At the HSE06+SOC level, NbSeBr3 (space group P2/c) shows a S_undoped(900 K) of -231 μV K⁻¹.